Q: What does PBE+SOC give for Pb3SiS (#156) (at 2 GPa)?
A: The density of states within about 0.2 eV of the Fermi level is 0.480 states/eV per atom.

Q: What does optB88-vdW give for Li2PtGa (F-43m) (+3% biaxial strain in the (110) plane, other dimensions held)?
A: The density of states within about 0.2 eV of the Fermi level is 0.354 states/eV per atom and the mean Fermi velocity is 8.262 10⁵ m/s.

Q: What does DFT (PBE) give for TiZrC2 (#129) (remark: doubtful)?
A: The density of states within about 0.2 eV of the Fermi level is 0.148 states/eV per atom.

Task: estimate the SCAN result for HfW2N3 (#164) (at 8 GPa).
Answer: density of states within about 0.2 eV of the Fermi level 0.380 states/eV per atom

Task: estimate the DFT (r2SCAN) result for TiNbCu6 (#25).
Answer: density of states within about 0.2 eV of the Fermi level 0.480 states/eV per atom

Q: What does DFT (PBEsol) give for VNbO4 (P-4m2) (on the lattice of LuNbO4)?
A: The density of states within about 0.2 eV of the Fermi level is 0.379 states/eV per atom and the spin polarisation near the Fermi level is 87.98 %.

Q: What does DFT (PBE) give for ilmenite (TiFeO3) (+4.5% shear strain between [1-100] and [0001])?
A: The density of states within about 0.2 eV of the Fermi level is 0.353 states/eV per atom, the spin polarisation near the Fermi level is -100 % and the largest spin moment on one atom is 3.604 μB.
In experiments on unstrained TiFeO3 (ilmenite, R-3), the ordered moment is 4 μB (for Fe).

Q: What does revPBE give for γ-TiH (#131)?
A: The density of states within about 0.2 eV of the Fermi level is 0.571 states/eV per atom and the mean Fermi velocity is 2.479 10⁵ m/s.

Task: estimate the WC result for hexagonal TiB2.
Answer: density of states within about 0.2 eV of the Fermi level 0.137 states/eV per atom

Task: estimate the SCAN result for rock-salt NbC.
Answer: density of states within about 0.2 eV of the Fermi level 0.350 states/eV per atom and mean Fermi velocity 8.516 10⁵ m/s

Task: estimate the DFT (PBE) result for In (P63/mmc).
Answer: density of states within about 0.2 eV of the Fermi level 0.480 states/eV per atom and mean Fermi velocity 11.30 10⁵ m/s

Q: What does DFT (r2SCAN) give for corundum V2O3 (R-3c) (-1% biaxial strain in the (10-10) plane) (remark: doubtful: the cells may be in different spin or electronic states, so their differences needn't come from the stated change)?
A: The density of states within about 0.2 eV of the Fermi level is 0.469 states/eV per atom, the spin polarisation near the Fermi level is 36.24 % and the largest spin moment on one atom is 1.206 μB.
Experiment gives unstrained V2O3 (R-3c) an ordered moment of 1.2 μB (for V).